Simulation summary

compound; symmetry; case; theory; result
tetragonal CSc4Sn2; #139; (001) surface plane, 22.2 Å film; r2SCAN; "average nearest-neighbor distance 2.481 angstrom; extent of the slab's atomic coordinates along the surface normal 19.43 angstrom; minimum distance between any two atoms 2.225 angstrom"
monoclinic CuGe2P3; #9; (010) surface plane, 17.0 Å film; r2SCAN; "average nearest-neighbor distance 2.258 angstrom; extent of the slab's atomic coordinates along the surface normal 15.41 angstrom; minimum distance between any two atoms 2.201 angstrom"
Rb2VF2Br4; I4/mmm; (100) surface, 11.2 Å film; r2SCAN; "average nearest-neighbor distance 2.477 angstrom; extent of the slab's atomic coordinates along the surface normal 10.96 angstrom; minimum distance between any two atoms 1.771 angstrom"
monoclinic CdHgMgTe3; #8; (010) surface plane, 6.9 Å film; HSE06; "average nearest-neighbor distance 2.770 angstrom; extent of the slab's atomic coordinates along the surface normal 5.060 angstrom; minimum distance between any two atoms 2.736 angstrom"
CrRu2; Pnma; (010) surface, 8.0 Å film; PBEsol; "average nearest-neighbor distance 2.387 angstrom; extent of the slab's atomic coordinates along the surface normal 6.058 angstrom; minimum distance between any two atoms 2.335 angstrom"
tetragonal AuPdV; #107; (110) surface plane, 13.6 Å film; r2SCAN; "average nearest-neighbor distance 2.681 angstrom; extent of the slab's atomic coordinates along the surface normal 12.33 angstrom; minimum distance between any two atoms 2.628 angstrom"
Mg2Pt4Pd2B; I4/mmm; (101) surface, 13.9 Å film; r2SCAN; "average nearest-neighbor distance 2.238 angstrom; extent of the slab's atomic coordinates along the surface normal 11.81 angstrom; minimum distance between any two atoms 2.049 angstrom"
monoclinic AsPtSb; #14; (001) surface plane, 12.5 Å film; r2SCAN; "average nearest-neighbor distance 2.509 angstrom; extent of the slab's atomic coordinates along the surface normal 10.64 angstrom; minimum distance between any two atoms 2.414 angstrom"
orthorhombic AlAsInP; #25; (100) surface plane, 10.2 Å film; HSE06; "average nearest-neighbor distance 2.452 angstrom; extent of the slab's atomic coordinates along the surface normal 8.866 angstrom; minimum distance between any two atoms 2.364 angstrom"
tetragonal OSn; -; 2D sheet, 3 layers; r2SCAN+D3(BJ); "average nearest-neighbor distance 2.222 angstrom; out-of-plane distance between the outermost atoms 12.01 angstrom; avg. interlayer spacing 4.836 angstrom"
rhombohedral As3GaIn4Sb2; #160; (11-20) surface plane, 8.7 Å film; r2SCAN; "average nearest-neighbor distance 2.623 angstrom; extent of the slab's atomic coordinates along the surface normal 7.717 angstrom; minimum distance between any two atoms 2.465 angstrom"
monoclinic MoSe4Zr; #8; 2D sheet, 1 layer; r2SCAN+D3(BJ); "average nearest-neighbor distance 2.587 angstrom; out-of-plane distance between the outermost atoms 3.398 angstrom; cell parameter a 3.495 angstrom; b-axis length 12.12 angstrom"